Computed values

r2SCAN predicts that monoclinic Zn8AgAu [P2/m, no. 10] has an average of the 12 shortest interatomic distances from the Zn site of 2.767 angstrom.
r2SCAN predicts that monoclinic PdZn [C2/m, no. 12] has an average of the 12 shortest interatomic distances from the Zn site of 2.729 angstrom.